Computed values

wolframite-type ScTaO4 (P2/c); SevenNet-0 (machine-learned potential); atomic volume: 12.0 Å3/atom
ordered Mg₀.₂Cd₀.₈Se (R3m); HSE06; calculated energy gap: 1.76 eV
Y₂Mn₂CoNiGe₄ (C222); r2SCAN+rVV10; calculated energy gap: 0.00 eV
CdPbP2 (I-42d); r2SCAN; ΔHf: 0.02 eV/atom